DFT results

reaction Mo(C6H6)(CO)3* + O* → Mo(cyclo[CCHCHCHCHCH])(CO)3* + OH* on Mo(110) precovered with 9.1 O per nm², 1.75 nm² surface supercell / r2SCAN+rVV10//rev-vdW-DF2 (remark: the same calculation in rev-vdW-DF2 missed its lab check on clean surfaces' barriers; the barrier may be far too high, as the path may not begin at the reactant's lowest pose; the clean surface's cell may differ in width; it binds differently on the clean surface) / ΔΔE_TS (covered − clean, each vs. gas phase): 1.79 eV
RuOF<sub>4</sub>* + Al* → RuOF<sub>3</sub>* + AlF* over Ru(0001) at an Al precoverage of 13.8 per nm², 1.02 nm² surface supercell / optB88-vdW//rev-vdW-DF2 (remark: the same calculation in rev-vdW-DF2 missed its lab check on clean surfaces' barriers; the barrier may be too high, as the path starts above the reactants' lowest state; the barrier may be too low, as DFT didn't follow the whole path; the clean surface was searched harder than the layer) / ΔΔE_TS (covered − clean, each vs. gas phase): -0.82 eV